DFT results

With r²SCAN+rVV10, we obtain for Ru(0001) [P6₃/mmc] deposited on Bi₂Ir₂O₇(111) [Fd3̄m] a separation work of 3.19 J m⁻², a minimum distance across the interface d_min of 2.05 angstrom and a ΔΦ (Ru relative to Bi₂Ir₂O₇) of 1.17 eV.

Calculations on CdTe(110) [F4̄3m] deposited on La₂O₃(110) [Ia3̄] with r²SCAN+rVV10 yield a separation work of 0.419 J m⁻², a minimum distance across the interface d_min of 2.13 angstrom and an interface dipole Δ of 1.29 eV.

With r²SCAN+rVV10, we obtain for Ba₂PCl(0001) [R3̄m] deposited on SnO₂(100) [P4₂/mnm], lattice match 2 a separation work of 0.833 J m⁻², a minimum distance across the interface d_min of 2.56 angstrom and an interface dipole Δ of -2.00 eV.

Calculations on PtSi(100) [Pnma] deposited on As₂SO₆(001) [P2₁2₁2] with r²SCAN+rVV10 (remark: this method failed a lab check: work of separation) yield a separation work of 0.415 J m⁻².